Computed values

compound	space group	method	formation energy [eV/atom]	observed
FeTe2	Pa-3	r2SCAN meta-GGA	0.0	FeTe2 (Pnnm): formation enthalpy -17.2 kcal/mol (298 K)
GeSb2Se5	C2/m	r2SCAN+rVV10	-0.3	-
Cu7MgRh6O14	P-1	r2SCAN meta-GGA	-0.9	-
K3Ag5F16	P422	r2SCAN meta-GGA	-1.8	-
bertrandite (Be4Si2O7(OH)2)	-	r2SCAN meta-GGA	-2.7	-
TbInSiO5	Pbca	r2SCAN meta-GGA	-3.0	-
Fe3Cu5	C2/m	r2SCAN meta-GGA	0.0	-
Nb10V14GaSn7H2	Cmmm	DFT (PBEsol)	-0.1	-
Ga5As4P	I-4	r2SCAN+rVV10	-0.5	-
Cu2Zn3S4	Cm	r2SCAN+rVV10	-0.7	-
ZnAl2B2ON4	P21	r2SCAN meta-GGA	-1.5	-
CuMnSbO4	P2/m	r2SCAN+U	-1.5	-
DyCrTeO6	P-31c	r2SCAN+U	-2.4	-
MgCu23Al8	Fm-3m	r2SCAN meta-GGA	-0.2	-
Mg4Te3S	Amm2	r2SCAN+rVV10	-1.1	-
ilmenite-type LiAsO3	-	r2SCAN meta-GGA	-1.7	-